A H interstitial (H_{i}) in tetragonal ZnCdMg2S4 in I-42m (under the most favorable growth conditions for the defect) was studied in r2SCAN with HSE06 band edges, where its formation energy E_f of the defect with charge +1 for a Fermi level at the top of the valence band equals -0.13 eV and its formation energy E_f of the defect with charge -1 for a Fermi level at the top of the valence band equals 4.49 eV.

A native O interstitial (O_{i}) in rhombohedral AlIn3O6 in R-3 (under the most favorable growth conditions for the defect) was studied in r2SCAN with HSE06 band edges (remark: further charges may be stable), where its formation energy E_f of the defect with charge +1 for a Fermi level at the top of the valence band equals 1.88 eV, its formation energy E_f of the defect with charge 0 for a Fermi level at the top of the valence band equals 2.92 eV, its formation energy E_f of the defect with charge -1 for a Fermi level at the top of the valence band equals 6.58 eV and its formation energy E_f of the defect with charge -2 for a Fermi level at the top of the valence band equals 9.01 eV.

Within r2SCAN with HSE06 band edges, La on Sr's site in SrSiO3 in P-1 (site 2i at 0.24 0.25 1.0, in the growth that favours it most) (remark: further charges may be stable) is found to have a formation energy E_f of the defect with charge +1 for a Fermi level at the top of the valence band of -4.11 eV.

Within r2SCAN with HSE06 band edges, a C monovacancy (V_{C}) in antifluorite Mg2C (under the most favorable growth conditions for the defect) (remark: further charges may be stable) is found to have a formation energy E_f of the defect with charge +2 for a Fermi level at the top of the valence band of -0.37 eV, a formation energy E_f of the defect with charge +1 for a Fermi level at the top of the valence band of 0.96 eV and a formation energy E_f of the defect with charge 0 for a Fermi level at the top of the valence band of 2.34 eV.